Calculated properties

WC predicts that intermetallic Ta5Mo [C2/m] has a density of states within about 0.2 eV of the Fermi level of 1.057 states/eV per atom. optB86b-vdW gives Ni2Te (nickel telluride) [Cmcm] a density of states within about 0.2 eV of the Fermi level of 1.114 states/eV per atom. HSE06 predicts that ordered Cd0.75Zn0.25Pt [I4/mmm] has a density of states within about 0.2 eV of the Fermi level of 0.192 states/eV per atom. TASK gives intermetallic Ba2HgCu [R3m] a density of states within about 0.2 eV of the Fermi level of 0.892 states/eV per atom and a mean Fermi velocity of 3.569 10⁵ m/s. PBEsol gives intermetallic YZrIr2Al [I-4m2] (+2.4% uniaxial strain along [001], other dimensions held) a density of states within about 0.2 eV of the Fermi level of 0.718 states/eV per atom, an energy relative to the unstrained cell of 8.358 meV/atom and a uniaxial stress, positive in tension of 5.489 GPa. GAM predicts that NiPtAl2 [P4/mmm] (+1.6% uniaxial strain along [001]) has a density of states within about 0.2 eV of the Fermi level of 0.412 states/eV per atom, a mean Fermi velocity of 6.806 10⁵ m/s, an energy relative to the unstrained cell of 0.680 meV/atom and a uniaxial stress, positive in tension of 0.836 GPa. LDA gives RhNiCu [P3m1] a density of states within about 0.2 eV of the Fermi level of 1.415 states/eV per atom, a mean Fermi velocity of 2.558 10⁵ m/s, a spin polarisation near the Fermi level of -17.01 % and a largest spin moment on one atom of 0.502 μB. PBEsol predicts that intermetallic Au2Sn [Cmc21] has a density of states within about 0.2 eV of the Fermi level of 0.354 states/eV per atom, a Drude plasma energy (mean over directions) of 5.953 eV and a resistivity times mean free path, ρλ (mean over directions) of 12.73 10⁻¹⁶ Ω m². PBEsol gives intermetallic TiNbCu3Al3 [P4mm] a density of states within about 0.2 eV of the Fermi level of 0.620 states/eV per atom, a shear modulus (Hill average) of 57.91 GPa, a Young's modulus (Hill average) of 151.6 GPa, an elastic constant C11 of 195.8 GPa, an elastic constant C12 of 93.16 GPa and an elastic constant C13 of 110.5 GPa. r2SCAN predicts that WMoSiGe3 [Cm] has a density of states within about 0.2 eV of the Fermi level of 0.137 states/eV per atom, a Drude plasma energy (mean over directions) of 2.433 eV and a resistivity times mean free path, ρλ (mean over directions) of 49.97 10⁻¹⁶ Ω m². r2SCAN predicts that intermetallic HfPd6Zn [P4/mmm] (-0.75% biaxial strain in the (001) plane) has a density of states within about 0.2 eV of the Fermi level of 0.716 states/eV per atom, an energy relative to the unstrained cell of 0.751 meV/atom and a mean in-plane stress, positive in tension of -1.133 GPa. r2SCAN gives intermetallic Ba2Au2Sn [Immm] (+3% biaxial strain in the (100) plane, other dimensions held) a density of states within about 0.2 eV of the Fermi level of 0.318 states/eV per atom, an energy relative to the unstrained cell of 15.08 meV/atom and a mean in-plane stress, positive in tension of 2.483 GPa.